Computed values

crystal & case & theory & remark & electronic energy of transition state 1 (germanium–oxygen bond formation) referenced to the infinitely separated reactants [kJ mol⁻¹] \\
\hline
attack of H2O2 on the oxidized germanium nitride surface model GeF3-NH2 in water that cleaves Ge–N and leaves O–O intact & 3 further explicit waters, etchant at 1 mol/L, associative path & ωB97M-V/SMD//B3LYP-D4 & this method missed its lab check; no saddle was found, so a constrained structure stands in for it & -23.6 \\